DFT results

* corundum (alumina), La_Al-Y_Al pair, charge -1, spin 1/2, about C1 symmetry, nucleus: O with 2 Al at 1.78 to 1.93 Å, 1 Y at 2.08 Å and 1 La at 2.34 Å, 2.08 Å from the atom with the most spin: hybrid DFT (HSE06) oxygen-17 hyperfine interaction tensor eigenvalue closest to zero 2.83 MHz, principal component of A(¹⁷O) with the second-largest magnitude 3.76 MHz, largest-magnitude principal value of the ¹⁷O hyperfine tensor -6.86 MHz, core-polarization contribution to the ¹⁷O isotropic hyperfine coupling constant 1.16 MHz
* the aqueous cleavage of the Si-N bond of SiF3-NHSiH3 (a cluster model of silicon nitride) by H3PO4, 4 further explicit waters, etchant at 1 mol/L, associative path: ωB97M-V/SMD//B3LYP-D4 (remark: this method missed its lab check) activation free energy from the separated reactants to the first transition state (Si–O bond formation) at 25 °C 21.5 kJ/mol, ΔG for forming the first intermediate, an adduct, from the separate reactants at 25 °C -1.5 kJ/mol, ΔG of TS2 vs. separated reactants (H transfer, 25 °C) 20.1 kJ/mol, ΔG(IM2) relative to isolated reactants (adduct, T = 25 °C) -8.5 kJ/mol, Gibbs free energy of TS3 (Si-O bond formation) relative to the separated reactants at 25 °C 8.3 kJ/mol, relative Gibbs energy of intermediate 3 (adduct, 25 °C, separated reactants = 0) -39.7 kJ/mol